DFT results

## CrRuIr6 (P4/mmm, no. 123)
DFT (r2SCAN) results
electrons per atom (filled shells, Cr 3d): 5.0
band centre from the Fermi level (filled shells, Cr 3d): -2.46 eV
electrons per atom (filled shells, Ru 4d): 7.2
band centre from the Fermi level (filled shells, Ru 4d): -3.45 eV
electrons per atom (filled shells, Ir 5d): 7.8
band centre from the Fermi level (filled shells, Ir 5d): -3.85 eV

## K3NiF6 (I4/m, no. 87)
r²SCAN+U results
electron density of states mass: 13 m_e
effective density of conduction states at 300 K: 1.2e+21 per cm³
distance to the next conduction band of its spin: 1.46 eV
hole mass: 4.5 m_e
hole density of states mass: 10 m_e
effective density of valence states at 300 K: 8.4e+20 per cm³